Calculated properties

* Li18Th9As16Se2 (C2/m), close pair: r²SCAN minimum Se–Se separation 4.255 Å
* Hg2Zn6SeS7 (No. 6), far pair: HSE06 minimum Se–Se separation 6.471 Å
* ordered Ir3Te7.5Se0.5 (No. 148), close pair: r²SCAN minimum Se–Se separation 3.303 Å
* Cs4In2SeCl9 (No. 8), far pair: r²SCAN minimum Se–Se separation 6.459 Å